First-principles data

hybrid DFT (HSE06) gives CuGeF6 in P-1 a calculated gap between the highest occupied and lowest unoccupied levels of 4.591 eV and a maximum site-projected spin moment of 0.866 μB.

GW (G0W0 from r2SCAN) gives H4Mn2P2SO9 in P1 (far pair) (remark: not the ground state) a calculated gap between the highest occupied and lowest unoccupied levels of 2.654 eV.

DFT (r2SCAN) gives a V_Si× center (site 11 of 15) in monoclinic SnSi₁₅ in Cm (48-atom supercell) (remark: doubtful: the moment doesn't fit the electron count, so bands are partly filled on this k-mesh) a calculated gap between the highest occupied and lowest unoccupied levels of 0.000 eV.

DFT-PBEsol predicts that As substituting for Sb (next to 1 Co, 1 Rh and 2 Sb) in RhCo3Sb12 in R-3 (1 in 24) has a calculated gap between the highest occupied and lowest unoccupied levels of 0.000 eV.

DFT (r2SCAN) gives Cu substituting for Al in Ca4Al6O13 in I-43m (1 in 12) a calculated gap between the highest occupied and lowest unoccupied levels of 1.904 eV.

HSE06+D3(BJ) predicts that a Sb_Se center (site 4 of 6) in trigonal Hf₃TiS₂Se₆ in P3m1 (substituted fraction x = 1/18) has a calculated gap between the highest occupied and lowest unoccupied levels of 0.000 eV.

vdW-DF2 gives orthorhombic BeHg₃Te₄ in Amm2 a calculated gap between the highest occupied and lowest unoccupied levels of 0.170 eV.

DFT-PBEsol predicts that cubic Ag₄InBi in F-43m has a calculated gap between the highest occupied and lowest unoccupied levels of 0.000 eV.

DD-RSH-CAM predicts that Er substituting for Bi in tetragonal zircon BiVO4 in I41/amd (1 in 6) has a calculated gap between the highest occupied and lowest unoccupied levels of 4.519 eV, a cell spin magnetic moment of 3 μB and a maximum site-projected spin moment of 3.005 μB.

GFN1-xTB (tight binding) gives tetragonal SiGe in P4₁22 a calculated gap between the highest occupied and lowest unoccupied levels of 0.187 eV.

hybrid DFT (HSE06) predicts that triclinic In₅GaNAs₅ in P1 has a calculated gap between the highest occupied and lowest unoccupied levels of 0.104 eV.

B3LYP gives a Bi_Co center in cubic Co₄B₆O₁₃ in I-43m (substituted fraction x = 1/8) (remark: not the ground state; doubtful: the run may have ended in a false, metastable or unconverged electronic or spin state) a calculated gap between the highest occupied and lowest unoccupied levels of 0.000 eV.

DFT-PBEsol gives a Ca_Cd center in stannite Cu₂CdGeTe₄ (substituted fraction x = 1/4) a calculated gap between the highest occupied and lowest unoccupied levels of 0.000 eV.

HSEsol gives orthorhombic Y₂BiSbO₈ in Cmmm a calculated gap between the highest occupied and lowest unoccupied levels of 1.783 eV.

DFT-PBEsol gives an As_Te center (site 4 of 6) in trigonal BeHg₂Te₃ in P3m1 (substituted fraction x = 1/24) a calculated gap between the highest occupied and lowest unoccupied levels of 0.000 eV.

SCAN+rVV10 predicts that monoclinic In₄Al₂NP₅ in Pm has a calculated gap between the highest occupied and lowest unoccupied levels of 0.000 eV.

vdW-DF2 gives a V_In× center (site 4 of 5) in trigonal In₅GaAs₆ in P3m1 (36-atom supercell) a calculated gap between the highest occupied and lowest unoccupied levels of 0.000 eV.

vdW-DF2 gives Sn substituting for P in Sr3Ca3As4P2 in P-62m (1 in 6) a calculated gap between the highest occupied and lowest unoccupied levels of 0.000 eV.

PBEsol+D3(BJ) predicts that an I_Te× center in monoclinic K₂TeBr₄I₂ in C2/m (36-atom supercell) has a calculated gap between the highest occupied and lowest unoccupied levels of 0.248 eV.

hybrid DFT (HSE06) predicts that a Hg_Al center (site 4 of 6) in monoclinic GaAl₆P₆Sb in Cm (substituted fraction x = 1/18) has a calculated gap between the highest occupied and lowest unoccupied levels of 0.000 eV.

optB88-vdW predicts that Au substituting for Ge (5-fold site) in GeTe in P4/m (1 in 16) has a calculated gap between the highest occupied and lowest unoccupied levels of 0.000 eV.

DFT (LDA) predicts that Pb2SnS2Te in P3m1 has a calculated gap between the highest occupied and lowest unoccupied levels of 0.187 eV.

hybrid DFT (HSE06) gives a V_As× center (site 1 of 3) in orthorhombic Ga₇As₅Sb₂ in Imm2 (28-atom supercell) a calculated gap between the highest occupied and lowest unoccupied levels of 0.000 eV.

r2SCANh predicts that a Bi_S center in orthorhombic MgCdSSe in Pmc2₁ (substituted fraction x = 1/8) has a calculated gap between the highest occupied and lowest unoccupied levels of 1.113 eV, a cell spin magnetic moment of 1 μB and a maximum site-projected spin moment of 0.342 μB.